crystal & symmetry & theory & resistivity–mean free path product along the worst axis [×10⁻¹⁶ Ω m²] \\
\hline
Zr$_{6}$RuZn & No. 139 & r2SCAN & 27.3 \\